{"compound": "Ti3InN", "space_group": "Pm-3m", "method": "HSE06", "remark": "doubtful: it includes the strain energy of another functional's geometry", "ΔE_f [eV atom⁻¹]": -0.90}
{"compound": "CsTlTaSI5", "space_group": "Imm2", "method": "PBEsol", "ΔE_f [eV atom⁻¹]": -0.94}
{"compound": "Pt6TiZn", "space_group": "P4/mmm", "method": "HSE06", "ΔE_f [eV atom⁻¹]": -0.79}
{"compound": "As2BaNiRu", "space_group": "I-4m2", "method": "r2SCAN+rVV10", "ΔE_f [eV atom⁻¹]": -0.75}
{"compound": "Cd2CuPt3", "space_group": "P-3m1", "method": "r2SCAN+SOC", "ΔE_f [eV atom⁻¹]": -0.15}
{"compound": "Ag2CdS4", "space_group": "I4_1/a", "method": "PBEsol", "ΔE_f [eV atom⁻¹]": -0.06}
{"compound": "Hf2V2C3", "space_group": "I4/mmm", "method": "BEEF-vdW", "remark": "doubtful: it includes the strain energy of another functional's geometry", "ΔE_f [eV atom⁻¹]": -0.53}
{"compound": "AlCuNiPd", "space_group": "I-4m2", "method": "LDA", "ΔE_f [eV atom⁻¹]": -0.52}
{"compound": "Ir2TaTi5", "space_group": "P-4m2", "method": "r²SCAN", "ΔE_f [eV atom⁻¹]": -0.61}
{"compound": "La2NaO3S3Ta", "space_group": "Pc", "method": "LDA", "remark": "doubtful: it includes the strain energy of another functional's geometry", "ΔE_f [eV atom⁻¹]": -2.54}
{"compound": "MgCd2HgTe4", "space_group": "P2/m", "method": "vdW-DF3-opt1", "remark": "doubtful: it includes the strain energy of another functional's geometry", "ΔE_f [eV atom⁻¹]": -0.33}
{"compound": "ordered Mg0.25Hg0.75Te", "space_group": "P3m1", "method": "r²SCAN", "ΔE_f [eV atom⁻¹]": -0.40}
{"compound": "GeO8SrV2", "space_group": "P-3", "method": "rSCAN", "remark": "doubtful: it includes the strain energy of another functional's geometry", "ΔE_f [eV atom⁻¹]": -2.59}
{"compound": "RuPt2", "space_group": "P-3m1", "method": "LAK", "ΔE_f [eV atom⁻¹]": 0.01}
{"compound": "AgPt2Zn", "space_group": "Pmmm", "method": "SCAN", "ΔE_f [eV atom⁻¹]": -0.27}
{"compound": "CaH6Pd", "space_group": "R-3m", "method": "PBEsol+SOC", "ΔE_f [eV atom⁻¹]": -0.28}
{"compound": "PbSe4Zn3", "space_group": "P-43m", "method": "PBEsol", "ΔE_f [eV atom⁻¹]": -0.47}
{"compound": "Au5Pd", "space_group": "Cmmm", "method": "SevenNet-l3i5 (machine-learned potential)", "ΔE_f [eV atom⁻¹]": -0.05}
{"compound": "Cd3Ir2", "space_group": "P-3m1", "method": "HSE06", "ΔE_f [eV atom⁻¹]": 0.21}
{"compound": "O2V", "space_group": "P6_3mc", "method": "RPA@PBEsol", "remark": "doubtful: it includes the strain energy of another functional's geometry", "ΔE_f [eV atom⁻¹]": -2.22, "measured": "O2V (monoclinic, P21/c): formation enthalpy -713.8 kJ/mol (298 K)"}
{"compound": "AgAl3Si2Zr3", "space_group": "P-62m", "method": "PBEsol", "ΔE_f [eV atom⁻¹]": -0.57}
{"compound": "Ga2B4As3Sb3", "space_group": "P3m1", "method": "r2SCAN+SOC", "ΔE_f [eV atom⁻¹]": 0.08}
{"compound": "ordered NaBeAs0.5P0.5", "space_group": "C2/m", "method": "SCAN", "ΔE_f [eV atom⁻¹]": -0.56}
{"compound": "I4NbZn", "space_group": "C2/m", "method": "PET-OMAD-S (machine-learned potential)", "remark": "doubtful: it includes the strain energy of another functional's geometry", "ΔE_f [eV atom⁻¹]": -0.47}